Calculated properties

Task: estimate the HSE06 ΔSCF on r2SCAN+rVV10 geometries result for an O atom (in C5H10O2; bonded to H and C; accepting an H bond from O) of reacted tBuCOOH (turned into C6H13O2 (with CH3 from the slab, on Si)) on trimethylsilylated α-cristobalite SiO<sub>2</sub>(101) (2.4 OSiMe3/nm², 2.4 OH/nm²) (surface coverage 0.61 nm⁻²) (remark: its lab check passed, but had no case like this; one of several forms of this termination; other products may be lower).
Answer: E<sub>B</sub>(O 1s) (adsorbate-free surface E<sub>vac</sub> = 0, calibrated to one experimental line) 537.94 eV and O 1s core-level shift with respect to the substrate line 0.71 eV

Task: estimate the r2SCAN ΔSCF on r2SCAN+rVV10 geometries result for an O atom (bonded to C) of intact adsorbed RuCpEt(CO)2 on amorphous Al<sub>2</sub>O<sub>3</sub> bearing 7.2 OH groups per square nanometer (surface coverage 0.90 nm⁻²) (remark: its lab check passed, but had no case like this; one small patch, and a learned potential made the glass; the surface is metastable, as it has a lower form).
Answer: E<sub>B</sub>(O 1s) (adsorbate-free surface E<sub>vac</sub> = 0, calibrated to one experimental line) 538.77 eV, O 1s core-level shift with respect to the substrate line 2.74 eV, ΔBE_initial(O 1s) vs. substrate peak 2.84 eV and O 1s core-level shift from the substrate line (final-state part only) -0.10 eV

Q: What does HSE06 ΔSCF on r2SCAN+rVV10 geometries give for a surface O atom (bonded to 2 Hf, and to Hf of the adsorbate; 0.6 Å below the adsorbate-free surface's top heavy atom; one of 2 alike) beside the adsorbed product of the step O-H* + (O)2Hf(C5H5)(NMe2)* → (O)3Hf(C5H5)* + HNMe2 (earlier: HfCp(NMe2)3 binds at O-H and loses NMe2 as HNMe2, then the grafted group loses NMe2 as HNMe2 to another O-H) on hydroxylated (-111) surface of monoclinic HfO<sub>2</sub> with 2.3 terminal and 2.3 bridging OH groups per nm² (surface coverage 0.76 nm⁻²) (remark: its lab check passed, but had no case like this; the product may have lower forms)?
A: The E<sub>B</sub>(O 1s) (adsorbate-free surface E<sub>vac</sub> = 0, calibrated to one experimental line) is 535.66 eV and the O 1s core-level shift with respect to the substrate line is 0.46 eV.

Task: estimate the PBEsol ΔSCF on r2SCAN+rVV10 geometries result for an O atom (bonded to H and C, and to Ir of the surface) of intact adsorbed MeOH on adsorbate-free Ir(111) (surface coverage 0.98 nm⁻²).
Answer: E<sub>B</sub>(O 1s) (E<sub>F</sub> = 0, calibrated to one experimental line) 532.93 eV

Q: What does PBEsol ΔSCF on r2SCAN+rVV10 geometries give for a surface O atom (bonded to Zn, and to Mo of the adsorbate; 0.2 Å below the adsorbate-free surface's top heavy atom) beside intact adsorbed MoF6 on amorphous InGaZnO4 with 6.9 OH per nm² (coverage 0.86 per nm²) (remark: its lab check passed, but had no case like this; one small patch, and a learned potential made the glass; the surface is metastable, as it has a lower form; at best metastable, as a reacted form is lower; a bond of the surface opens; less sure, as electrons probably drifted into a level that the hole pulls down)?
A: The E<sub>B</sub>(O 1s) (adsorbate-free surface E<sub>vac</sub> = 0, calibrated to one experimental line) is 536.31 eV and the O 1s core-level shift with respect to the substrate line is 1.67 eV.

Q: What does r2SCAN ΔSCF on r2SCAN+rVV10 geometries give for an O atom (bonded to C, and to Ru of the surface) of intact adsorbed tBuCOOH on adsorbate-free Ru(0001) (surface coverage 0.99 nm⁻²) (remark: its lab check passed, but had no case like this)?
A: The E<sub>B</sub>(O 1s) (E<sub>F</sub> = 0, calibrated to one experimental line) is 532.20 eV.

Task: estimate the PBEsol ΔSCF on r2SCAN+rVV10 geometries result for a surface O atom (bonded to H and Si, and to Ta of the adsorbate; 0.1 Å above the adsorbate-free surface's top heavy atom) beside intact adsorbed Ta(NMe2)5 on silicon (100) surface (2×1) whose dimers each carry one hydrogen atom and one OH group, with all the groups on the same side of the row (surface coverage 0.85 nm⁻²) (remark: its lab check passed, but had no case like this).
Answer: E<sub>B</sub>(O 1s) (adsorbate-free surface E<sub>vac</sub> = 0, calibrated to one experimental line) 536.50 eV